{"formula": "Ti2Co3Ni3", "sg": "P63/mmc", "xc": "r2SCAN", "largest atomic moment [μB]": 1.25, "magnetisation [T]": 0.36, "size of the spin polarisation at Fermi level [%]": 75, "lead of parallel spins over the best other order [meV per magnetic atom]": 70}
{"formula": "Zn2Ge3O8", "sg": "P4332, #212", "xc": "r2SCAN", "depth of the self-trapped hole's level [eV]": 1.82, "hole self-trapping energy [eV]": 0.67}
{"formula": "Sc6AuNaI12", "sg": "R-3, #148", "case": "(11-20) facet", "xc": "r2SCAN+rVV10", "adsorption energy of CO by the try's functional [eV]": -0.78, "length of the adsorbed CO's bond [Å]": 1.127}
{"formula": "AlZnSiN3", "sg": "I-42d, #122", "xc": "r2SCAN+rVV10", "formation energy [eV per atom]": -1.22}
{"formula": "Ti12Sc12CuN20", "sg": "Pm, #6", "case": "spin polarisation off", "xc": "r2SCAN", "density [g/cm³]": 4.74, "cohesive energy [eV/atom]": 6.34, "states at Fermi level [per eV per atom]": 0.386}
{"formula": "Ga2InOs", "sg": "Pmn21, #31", "xc": "evGW0", "calculated band gap [eV]": 0.98}
{"formula": "CuCo4Ti3", "sg": "R-3m, #166", "xc": "r2SCAN", "bulk modulus [GPa]": 167}
{"formula": "VCu3Te4", "sg": "P-42m, #111", "xc": "r2SCAN+rVV10", "net magnetic moment [μB per atom]": 0.00}